DFT results

Calculations on a two-dimensional crystal of AlAsSiS (P3m1) (2 layers) with LDA yield a directionally averaged hole effective mass (harmonic mean) of 0.180 mₑ.

With r2SCAN, we obtain for hexagonal lithium peroxide (P6$_{3}$/mmc) (remark: doubtful) a directionally averaged hole effective mass (harmonic mean) of 3.013 mₑ.

Calculations on Ba2SiS4 (Ama2) with LDA yield a directionally averaged hole effective mass (harmonic mean) of 1.166 mₑ.

Calculations on SnRaNa$_{2}$Se$_{4}$ (I$\bar{4}$2m) with HSE06 yield a directionally averaged hole effective mass (harmonic mean) of 1.043 mₑ.

Calculations on Fr$_{3}$OI (P6$_{3}$/mmc) with r2SCAN (remark: doubtful) yield a directionally averaged hole effective mass (harmonic mean) of 2.408 mₑ.

With HISS, we obtain for a two-dimensional crystal of TlLiCl$_{4}$ (C2/m) (2 layers) (remark: doubtful) a directionally averaged hole effective mass (harmonic mean) of 1.473 mₑ.

With PBEsol, we obtain for PdRb$_{2}$BrCl$_{2}$I (Amm2) (remark: doubtful) a directionally averaged hole effective mass (harmonic mean) of 1.823 mₑ.

With rVV10, we obtain for In2Al5GaSe4S4 (Cm) a directionally averaged hole effective mass (harmonic mean) of 0.506 mₑ.

Calculations on Au$_{2}$Rb$_{4}$O (C2/m) with vdW-DF-cx yield a directionally averaged hole effective mass (harmonic mean) of 6.957 mₑ.

With r²SCAN+D3(BJ)-ATM, we obtain for Al$_{4}$InAsSb$_{4}$ (R3m) a directionally averaged hole effective mass (harmonic mean) of 0.194 mₑ.

With r2SCAN, we obtain for KLiPdCl6 (P312) a directionally averaged hole effective mass (harmonic mean) of 4.440 mₑ.

Calculations on a two-dimensional crystal of Mo$_{2}$Nb$_{2}$O$_{11}$ (R$\bar{3}$m) (1 layer) with HSE06+D3 (remark: doubtful) yield a directionally averaged hole effective mass (harmonic mean) of 1.433 mₑ.